First-principles data

When InAlP2:Si (P-4m2, 12.5% of Al sites, [Si] = 1.4×10²¹ cm⁻³) (neutral dopants arranged periodically in an ordered alloy, fixed undoped r2SCAN cell, without spin-orbit interaction) is calculated with TASK on r²SCAN geometries (remark: the same calculation in HSE06 missed its lab check; the sampled k-points may miss some valleys), the m*e,opt is 0.495 mₑ and the unscreened free-carrier plasma energy is 1.95 eV.
We ran r²SCAN on r²SCAN+rVV10 geometries on 2H-MoTe2 (P63/mmc) substitutionally doped with iodine to 5.4×10²⁰ cm⁻³ (2.08% of the tellurium sites) (bulk layered host at its undoped r2SCAN+rVV10 lattice constants, regularly spaced neutral dopants, without spin-orbit effects) (remark: the same calculation in HSE06 missed its lab check; the sampled k-points may miss some valleys) and found that its m*e,opt is 0.623 mₑ and its unscreened free-carrier plasma energy is 1.09 eV.
We ran r2SCAN on S-substituted 3C-SiC (F-43m) at a doping level of 1.5×10²¹ atoms/cm³ (3.12% of C lattice positions) (periodic dopants in charge state q = 0, undoped lattice parameters from r2SCAN, w/o SOC) (remark: the same calculation in HSE06 missed its lab check; the mass is rough, as the band is strongly mixed) and found that its m*e,opt is 0.415 mₑ and its unscreened free-carrier plasma energy is 3.17 eV.
We ran LAK on r²SCAN geometries on MgZnO2(Pmc21):In_Mg 6.25%, 1.3×10²¹ cm⁻³ (neutral dopants arranged periodically in an ordered alloy, fixed undoped r2SCAN cell, without spin-orbit interaction) (remark: the same calculation in HSE06 missed its lab check) and found that its m*e,opt is 0.544 mₑ and its unscreened free-carrier plasma energy is 1.83 eV.
When iodine-doped R3m InGaZnO4 with a dopant concentration of 1.4×10²¹ cm⁻³ (2.78% of the oxygen sites) (layered crystal, Ga and Zn never sharing a layer, neutral dopant supercell, site bonded to 1 Ga and 3 Zn, cell not relaxed after doping (undoped r2SCAN lattice), no spin-orbit) is calculated with HSE06 on r²SCAN geometries (remark: this method missed its lab check), the m*e,opt is 0.442 mₑ and the unscreened free-carrier plasma energy is 2.06 eV.
We ran LAK on r²SCAN+rVV10 geometries on hexagonal WS2 (2H, P63/mmc) with 6.25% I occupancy of the S site (2.3×10²¹ I atoms/cm³) (bulk layered host at its undoped r2SCAN+rVV10 lattice constants, regularly spaced neutral dopants, without spin-orbit effects) (remark: the same calculation in HSE06 missed its lab check; the sampled k-points may miss some valleys) and found that its m*e,opt is 0.585 mₑ and its unscreened free-carrier plasma energy is 2.33 eV.
We ran LAK on r²SCAN geometries on S_P-doped InAlP2 (P-4m2) at 6.25% site fraction, 1.4×10²¹ S/cm³ (neutral dopants arranged periodically in an ordered alloy, fixed undoped r2SCAN cell, without spin-orbit interaction) (remark: the same calculation in HSE06 missed its lab check; the sampled k-points may miss some valleys) and found that its m*e,opt is 0.487 mₑ and its unscreened free-carrier plasma energy is 1.96 eV.
When MgZnO2(Pmc21):Si_Mg 12.5%, 2.6×10²¹ cm⁻³ (neutral dopants arranged periodically in an ordered alloy, fixed undoped r2SCAN cell, without spin-orbit interaction) is calculated with TASK on r²SCAN geometries (remark: the same calculation in HSE06 missed its lab check), the m*e,opt is 0.864 mₑ and the unscreened free-carrier plasma energy is 2.91 eV.
We ran LAK on r²SCAN geometries on heavily doped InSb (F-43m) with 1.56% substitution of Sb by S ([S] = 2.3×10²⁰ cm⁻³) (periodic doping, neutral charge state, lattice vectors held at pristine r2SCAN+rVV10 values, SOC off) (remark: the same calculation in HSE06 missed its lab check; the band is ill-defined at some k-points; the sampled k-points may miss some valleys) and found that its m*e,opt is 0.167 mₑ and its unscreened free-carrier plasma energy is 1.36 eV.